DFT results

Crystal	Symmetry	System	Method	Remark	Result
Cd2Sr(110) surface	#74	t_film = 8.5 Å	SOGGA	-	DOS within ~0.2 eV of E_F 0.726 states/eV per atom
CaY3Ag4	P4/mmm	neutral Ag-on-Y antisite (site 2 of 3), 32-atom cell	r²SCAN	-	DOS within ~0.4 eV of E_F 0.659 states/eV per atom
SnCdPb3S5(11-20) surface	#160	t_film = 8.2 Å	r²SCAN	-	average nearest-neighbour interatomic distance 2.638 Å; film thickness t from the outermost nuclear positions 6.887 Å; shortest interatomic distance 2.541 Å
CuMoTi	#129	hafnium dopant on a titanium site, 1 of 8 replaced	HSE	-	energy of substitution 0.15 eV
PbTe2(001) surface	#205	t_film = 15.3 Å	HSEsol	doubtful: it includes the strain energy of another functional's geometry	E_surf 0.16 J/m^2
Fe3CoPt2Ni2	Pmmm	Cu substituting for Fe (next to 4 Fe, 4 Ni and 4 Pt), 1 in 12	r²SCAN	-	energy of substitution 0.30 eV
Ge8Si5C3	Cm	neutral Ge-on-C antisite (site 1 of 3), 48-atom cell	GGA-PBEsol	-	DOS within ~0.4 eV of E_F 0.147 states/eV per atom
Ga9Ir2Ba	#191	-	r²SCAN	-	a 8.131 Å; unit-cell edge length c 4.027 Å
ordered Mg0.125Zn0.875O	#160	tin dopant on a zinc site (site 4 of 7), 1 of 21 replaced	r2SCAN+rVV10	-	total magnetization of the cell 0.000 μ_B; maximum local spin moment 0.000 μ_B
Ni2Pd9Te	#123	-	r²SCAN	doubtful: the run may have ended in a false, metastable or unconverged electronic or spin state	a 3.915 Å; unit-cell edge length c 11.67 Å
CdO (cadmium oxide)	#160	fluorine dopant on an oxygen site (site 1 of 3), 1 of 12 replaced	GGA-PBEsol	-	theoretical energy of the lowest unoccupied state relative to the highest occupied state 0.000 eV
AgAu2Te4	#15	neutral gold antisite on the silver site, supercell size: 28 atoms	HSE	-	DOS within ~0.4 eV of E_F 0.303 states/eV per atom
WTa4C2N3	#156	niobium dopant on a tantalum site (site 2 of 4), 1 of 16 replaced	HSE	doubtful: it includes the strain energy of another functional's geometry	energy of substitution 0.03 eV
PtBa6Sb2	#157	-	r2SCAN+SOC	-	DOS within ~0.4 eV of E_F 0.881 states/eV per atom
NiRh3B2	#12	-	r2SCAN+rVV10	-	formation energy from the elements -0.29 eV/atom
CrThS3(100) surface	#62	t_film = 7.1 Å	r²SCAN	not the ground state	magnetic moment 0.80 μB per atom
CoInAgCu2	Cmcm	-	PBEsol+SOC	-	theoretical energy gap 0.00 eV
Rh5SrP2	#71	-	r²SCAN	-	bulk elastic modulus 165 GPa
Ba2Ir2BSn2	C2/m	Ru substituting for Ir, 1 in 8	HSE	-	DOS within ~0.4 eV of E_F 0.284 states/eV per atom
InNbTaC	#187	neutral native tantalum interstitial, 32-atom cell, μ_i = μ_i(pure element)	GGA-PBEsol	-	formation energy E_f 6.78 eV
ordered MoAs1.5P0.5	#1	-	HSE	-	theoretical energy gap 0.00 eV
GaRhSe3	-	zinc dopant on a gallium site in a sheet, 1 of 4 replaced	DFT-LDA	doubtful	electron work function 5.68 eV
AuK5I4(100) surface	#139	t_film = 9.8 Å	HSE	-	electron affinity (EA) 1.85 eV
IrTiGe	#190	neutral germanium antisite on the iridium site (10-fold site), supercell size: 36 atoms	GGA-PBEsol	-	DOS within ~0.4 eV of E_F 0.519 states/eV per atom